crystal & symmetry & case & theory & result \\
\hline
RuBr2F & No. 71 & - & r²SCAN+rVV10 & net moment μ_net of the free-standing layer 1 μB per formula unit; vertical distance between the top and bottom atoms of a layer 3.39 Å; bulk layer spacing d 5.93 Å; min. interlayer contact length 3.72 Å \\
C10H10CoN4O4 & No. 14 & - & r²SCAN+rVV10 & net moment μ_net of the free-standing layer 3 μB per formula unit; vertical distance between the top and bottom atoms of a layer 6.72 Å; bulk layer spacing d 6.58 Å; min. interlayer contact length 2.06 Å \\
vanadium sulfide (VS2) & No. 194 & layer: kind 2 of 2 & r²SCAN+rVV10 & net moment μ_net of the free-standing layer 1 μB per formula unit; vertical distance between the top and bottom atoms of a layer 2.96 Å; single-layer strain on separation from the parent crystal -1.0 %; bulk layer spacing d 5.90 Å; min. interlayer contact length 3.51 Å \\
PaHCl & No. 166 & - & r²SCAN+rVV10 & net moment μ_net of the free-standing layer 0.94 μB per formula unit; vertical distance between the top and bottom atoms of a layer 7.47 Å; single-layer strain on separation from the parent crystal 0.0 %; bulk layer spacing d 10.49 Å; min. interlayer contact length 3.61 Å \\
chromium chloride (CrCl3) & No. 12 & - & r²SCAN+U+rVV10 & net moment μ_net of the free-standing layer 3 μB per formula unit; vertical distance between the top and bottom atoms of a layer 2.68 Å; single-layer strain on separation from the parent crystal 0.0 %; bulk layer spacing d 5.77 Å; min. interlayer contact length 3.62 Å \\
CrTaSe5 & P21/m & - & r²SCAN+rVV10 & net moment μ_net of the free-standing layer 2.82 μB per formula unit; vertical distance between the top and bottom atoms of a layer 7.67 Å; bulk layer spacing d 8.16 Å; min. interlayer contact length 3.13 Å \\
C2H8CuMoN2O4 & No. 14 & - & r²SCAN+rVV10 & net moment μ_net of the free-standing layer 1 μB per formula unit; vertical distance between the top and bottom atoms of a layer 9.61 Å; bulk layer spacing d 9.19 Å; min. interlayer contact length 2.28 Å \\
manganese chloride (MnCl2) & No. 166 & - & r²SCAN+U+rVV10 & net moment μ_net of the free-standing layer 5 μB per formula unit; vertical distance between the top and bottom atoms of a layer 2.79 Å; single-layer strain on separation from the parent crystal 0.0 %; bulk layer spacing d 5.81 Å; min. interlayer contact length 3.70 Å \\
manganese vanadium selenide (MnVSe4) & No. 10 & - & r²SCAN+rVV10 & net moment μ_net of the free-standing layer 4.18 μB per formula unit; vertical distance between the top and bottom atoms of a layer 2.97 Å; bulk layer spacing d 5.83 Å; min. interlayer contact length 3.56 Å \\
CoGa2Se4 & P-3m1 & - & r²SCAN+rVV10 & net moment μ_net of the free-standing layer 1 μB per formula unit; vertical distance between the top and bottom atoms of a layer 9.35 Å; single-layer strain on separation from the parent crystal 0.0 %; bulk layer spacing d 12.63 Å; min. interlayer contact length 3.94 Å \\
cobalt platinum sulfide (CoPtS4) & No. 10 & - & r²SCAN+rVV10 & net moment μ_net of the free-standing layer 1 μB per formula unit; vertical distance between the top and bottom atoms of a layer 2.54 Å; bulk layer spacing d 4.75 Å; min. interlayer contact length 3.03 Å \\
CrPS4 & No. 12 & - & r²SCAN+rVV10 & net moment μ_net of the free-standing layer 3 μB per formula unit; vertical distance between the top and bottom atoms of a layer 3.70 Å; bulk layer spacing d 6.15 Å; min. interlayer contact length 3.60 Å \\